First-principles data

| formula | space group | case | method | remark | result |
|---|---|---|---|---|---|
| interstitial Cu in a-SiCN:H with 39 at.% H | - | averaged over cells with only the lowest-energy site of each counted | HSE06 on r2SCAN geometries | not checked against measurements; the glass is a bond-switching model | (-/+) CTL above the VBM 2.47 eV |
| zinc-blende GaSb | F-43m | P on Ga's site | HSE06 | an unsure finite-size correction; spin-orbit coupling matters here, and is left out | (0/+) CTL above the VBM 0.51 eV; (0/+) CTL below the CBM 0.37 eV |
| ordered In₀.₇₅Al₀.₂₅As | P4̄3m | phosphorus incorporated on the aluminum sublattice (P_Al), ordered alloy | r2SCAN+rVV10 with HSE06 band edges | spin-orbit coupling matters here, and is left out | (+/2+) CTL above the VBM 0.58 eV; (+/2+) CTL below the CBM 0.45 eV; (0/+) CTL above the VBM 0.89 eV; (0/+) CTL below the CBM 0.15 eV |
| monoclinic gallium(III) oxide | - | silver in an interstitial position (Agᵢ) | HSE06 | a lower state may be missing; less sure for a partly filled d or f shell; the host's gap may be too narrow; this method missed its lab check | (2+/3+) CTL above the VBM 0.64 eV; (2+/3+) CTL below the CBM 3.58 eV; (+/2+) CTL above the VBM 1.00 eV; (+/2+) CTL below the CBM 3.22 eV |
| MgO | Fm-3m | Au on Mg's site | G0W0 from r2SCAN + r2SCAN relaxation energies | spin-orbit coupling matters here, and is left out; less sure for a partly filled d or f shell; the host's gap may be too narrow; not converged with the cell's size; not checked against measurements | (-/0) CTL above the VBM 4.19 eV |
| Te-for-S substitution in a freestanding 1T-phase ZrS₂ monolayer | - | - | r2SCAN+rVV10 with spin–orbit coupling | such values missed their lab check | (0/2+) CTL above the VBM -0.03 eV; (0/2+) CTL below the CBM 1.52 eV; (+2/0) transition level referenced to vacuum -6.78 eV |
| ordered Sc₀.₁₂₅Al₀.₈₇₅N | Cm | tantalum in an interstitial position (Taᵢ), ordered alloy | DD-RSH-CAM | a lower state may be missing; spin-orbit coupling matters here, and is left out; less sure for a partly filled d or f shell; this method missed its lab check | (0/+) CTL above the VBM 4.65 eV; (0/+) CTL below the CBM 1.36 eV; (2-/0) CTL above the VBM 5.13 eV; (2-/0) CTL below the CBM 0.88 eV |
| Cu adatom on a freestanding 2H-MoTe₂ monolayer | - | - | HSE06 | the same atoms are lower as another defect; such values missed their lab check | (0/+) CTL above the VBM 0.90 eV; (0/+) CTL below the CBM 0.67 eV; (+1/0) transition level referenced to vacuum -4.31 eV; (-/0) CTL above the VBM 1.43 eV; (-/0) CTL below the CBM 0.14 eV; (0/-1) transition level referenced to vacuum -3.79 eV |
| amorphous indium zinc oxide (In:Zn = 1:5 in atomic ratio) with interstitial oxygen | - | site whose q = 0 optimized structure is a peroxide, cation distances 2.05 Å (Zn) and 2.39 Å (In) for one O, 2.03 and 2.22 Å (both Zn) for the other | r2SCAN | a learned potential made the glass; not checked against measurements, and a related check on crystals missed; one site in one model | (2-/0) CTL above the VBM 0.54 eV |
| GeAsSe | Pnna | nitrogen in an interstitial position (Nᵢ) | G0W0 from r2SCAN + r2SCAN+rVV10 relaxation energies | a lower state may be missing; not converged with the cell's size; not checked against measurements | (0/+) CTL above the VBM 0.78 eV; (-/0) CTL above the VBM 1.62 eV |
| cubic scandia | - | oxygen monovacancy (V_O), most stable geometry for each charge state | DD-r2SCAN | not checked against measurements | (+/2+) CTL above the VBM 3.89 eV; dε(+2/+1)/dP, referenced to the VBM -15 meV/GPa; rate of change with pressure of E_C − E_T for the (+2/+1) level 23 meV/GPa |
| ZnInGaO₄ (indium gallium zinc oxide) | R3m | zirconium incorporated on the gallium sublattice (Zr_Ga) | HSE06 + a hydrogenic model with r2SCAN's band mass | less sure for a partly filled d or f shell; the host's gap may be too narrow; this method missed its lab check | (0/+) CTL above the VBM 3.01 eV; (0/+) CTL below the CBM 0.03 eV |
| bixbyite In2O3 | Ia-3 | vacancy of O, in its lowest form at each charge | r2SCAN | one charge would lose its carrier to a band; not checked against measurements | (+/2+) CTL above the VBM 1.69 eV; dε(+2/+1)/dP, referenced to the VBM 2 meV/GPa; rate of change with pressure of E_C − E_T for the (+2/+1) level 32 meV/GPa |
| an extra Sr atom in organosilicate glass (SiCOH) with CH2 as a quarter of its bridges | - | mean over cells' lowest sites | r2SCAN | not checked against measurements; the glass is a bond-switching model | (0/2+) CTL above the VBM 3.31 eV |
| InAl7N8 | Cm | K on Al's site, an ordered alloy, on the 2a site with 4 N neighbours at a mean 1.91 Å | r2SCAN with HSE06 band edges + a polaron self-interaction correction | a lower state may be missing; the host's gap may be too narrow | (2-/-) CTL above the VBM 2.31 eV; (2-/-) CTL below the CBM 2.22 eV |
| C (carbon) | Fd3̄m | carbon self-interstitial (Cᵢ), most stable geometry for each charge state | DD-r2SCAN | the spin is unsure | (0/+) CTL above the VBM 1.03 eV; dε(+1/0)/dP, referenced to the VBM 1 meV/GPa; rate of change with pressure of E_C − E_T for the (+1/0) level 4 meV/GPa |